Computed values

compound; symmetry; case; functional; remark; result
indium substituting for silicon near the interface of amorphous SiO2 on amorphous InGaZnO4; -; a-SiO2 side, 2.1 Å from interface 2, site with 4 O nearest neighbors; HISS; "one site in one model; includes a wider rearrangement of the stack; involves a charge at which the stack's own anions bond to each other; not converged with the cell's size; the same calculation in HSE06 missed its lab check"; effective correlation energy U for defect charge q = 0 -0.75 eV
3C-silicon carbide; F-43m; Cu at the Si position, 3C polytype, charge -2, spin 1/2, about C1 symmetry, nucleus: Cu with 4 C at 2.01 to 2.04 Å, part of the defect and with the most spin; r2SCAN on HSE06 geometries; not checked against measurements; e²Qq/h for ⁶³Cu 31.9 MHz
Ti(CH3)Cl3 on Al-terminated Al3Ti(110); -; -; detailed balance with unit sticking on optB88-vdW//rev-vdW-DF2; the same calculation in rev-vdW-DF2 missed its lab check on binding energies; "common logarithm of the desorption rate coefficient k_des in s⁻¹ at 200 °C -4.5; common logarithm of the desorption rate coefficient k_des in s⁻¹ at 300 °C -0.5; common logarithm of the desorption rate coefficient k_des in s⁻¹ at 400 °C 2.3"
α-gallium oxide; R-3c; Cr at the Ga position, neutral charge state, spin magnetic moment 3 μ_B; r²SCAN; -; "smallest eigenvalue of the on-site force-constant matrix of Cr 23.0 eV/Å²; intermediate principal on-site spring constant k_mid of chromium 24.9 eV/Å²; on-site force constant of Cr along the stiffest direction 24.9 eV/Å²"
HfZrO4; Pc; Si on Hf's site next to Si on Hf's site, polar orthorhombic phase, Hf and Zr in alternate (001) planes, charge -1, spin 1/2, about C1 symmetry, nucleus: O with 1 Si at 1.67 Å and 2 Zr at 2.19 to 2.38 Å, 2.38 Å from the atom with the most spin; r2SCAN on HSE06 geometries; this charge is never the stable one; "C_Q(¹⁷O) -3.49 MHz; atomic spin population (Voronoi partitioning) 0.043 electrons"
perovskite BaTiO3 with 1 Ga and 1 Ta both substituting for Ti per 8 formula units; -; most stable configuration found, fully relaxed, monoclinic Cm, pseudocubic a ≤ b ≤ c; GGA-PBEsol; "the same calculation in r2SCAN+rVV10 missed its lab check; the cell is polar, so this may be a frozen ferroelectric's response"; "soft TO mode frequency for E ∥ a 137 cm-1; frequency of the soft mode polarized along b 137 cm-1; ω_soft (E ∥ c) 167 cm-1; ratio of the soft-mode dielectric strength to the ionic permittivity along a 0.22; b-axis soft-mode contribution normalized to the b-axis ionic dielectric constant 0.22; soft-mode fraction of the ionic dielectric constant along c 0.16"
Ir (iridium); Fm-3m; Ta solute substituting for Ir at the 60° dislocation with Burgers vector 1/2⟨110⟩, b = 1/2⟨110⟩, line direction ⟨110⟩, slip plane (111), defect spacing of 8.1 Å along the line; GGA-PBEsol; -; "Loewdin partial charge of the tantalum atom at the dislocation core 0.14 e; distance of the lowest-energy site from the dislocation core centre 1.5 Å; excess Voronoi volume of its most stable site in the clean dislocation core 5.9 %"
MgZnO2 (Pmc2₁) with 12.5% Al substitution for Mg (2.6×10²¹ cm⁻³); -; long-range-ordered alloy, regularly spaced neutral dopants, constrained to the pristine r2SCAN cell, no SO coupling; r²SCAN; not checked against measurements; Fermi energy E_F above the conduction-band minimum (CBM) 1.561 eV
amorphous In-Ga-Zn oxide (In:Ga:Zn = 3:2:1); -; "O atom (bonded to 3 In and 1 Zn; 2.63 Å from the defect) at an O vacancy holding one H (charge -1; as H on metal; the missing O was bonded to 4 In; nearest metals In at 1.9 Å, In at 2.1 Å, In at 2.4 Å, In at 2.9 Å and Ga at 3.5 Å)"; HSE06 on r2SCAN geometries; "such values missed their lab check; a learned potential made the glass; it may ionize in a larger cell; metals trap two of the electrons, and in HSE06 such forms are almost never as stable as charge +1"; ¹⁷O QCC (C_Q) 3.97 MHz
amorphous In-Zn mixed oxide with a molar In-to-Zn ratio of 1:1; -; "Zn atom (bonded to 4 O; 3.20 Å from the defect) at an O vacancy (charge 0; the missing O was bonded to 3 In; nearest metals In at 2.0 Å, In at 2.3 Å, In at 2.6 Å, Zn at 3.2 Å and Zn at 3.3 Å)"; LAK on r2SCAN geometries; "such values missed their lab check; a learned potential made the glass; it may ionize in a larger cell"; ⁶⁷Zn quadrupole coupling C_Q (eQV_zz/h) 22.5 MHz
H interstitial in 4:1:1 (In:Ga:Sn) amorphous In-Ga-Sn oxide; -; -; HISS; "a learned potential made the glass; not checked against measurements"; SD over sites of the lowest one-hop proton transfer barrier to another O, charge state +1 0.35 eV
Pca2_1 ZrO2:Sr with 3.12% Sr on the cation sublattice and 1.56% compensating plus 3.12% uncompensated V_O on the O sublattice; -; zero external stress, one Zr31SrO61 SQS supercell, one domain, index 1 for the long axis and 3 for the polar axis, pointing along P relative to fluorite; GGA-PBEsol; not checked against measurements; "d33 -4.2 pm/V; d31 -0.1 pm/V; d32 -3.3 pm/V; d15 -1.8 pm/V; d24 9.5 pm/V; d33,f of a substrate-clamped film along the c axis -5.37 pm/V"
the gas-phase reaction AlMe2(SiH3) → AlMe2 + SiH3; -; -; a collision-limit estimate on r2SCAN-D4//PBE0-D3(BJ); not checked against measurements; "log10 of the upper-bound first-order rate constant (s⁻¹) in the high-pressure limit at 200 °C -12.7; log10 of the upper-bound first-order rate constant (s⁻¹) in the high-pressure limit at 300 °C -7.4; log10 of the upper-bound first-order rate constant (s⁻¹) in the high-pressure limit at 400 °C -3.7"
clean Pt(111); -; "reaction OMe* → O* + CH3* (ligand's decomposition on a metal; following MeOH → OMe* + H), surface supercell of 1.07 nm²"; rev-vdW-DF2//r2SCAN+rVV10; "not checked against measurements; its electronic state is in doubt"; "energy barrier 1.37 eV; reverse activation barrier E_a(rev) 1.42 eV"
PbZrO3 (lead zirconate); Pbam; F at the O position, at the 4g position coordinated by 2 Zr and 1 Pb atoms, mean bond length 2.21 Å; r2SCAN with HSE06 band edges; "the carriers may be the host's own; the host's gap is unsure; the carriers probably lie mostly on the host's atoms; this method missed its lab check"; "(+/-) transition level above the valence band 3.56 eV; (+/-) transition level below the conduction band 0.30 eV"
HfO2(001) (monoclinic, clean surface); -; "F atom (bonded to W; one of 2 alike) of intact adsorbed WF6, coverage 0.95 × 10¹⁴ cm⁻²"; r2SCAN ΔSCF on r2SCAN+rVV10 geometries; "not checked against measurements; the surface is metastable, as it has a lower form; at best metastable, as a reacted form is lower; a bond of the surface opens"; initial-state term of ΔE_B(F 1s) relative to F attached to W in WF6 gas -0.05 eV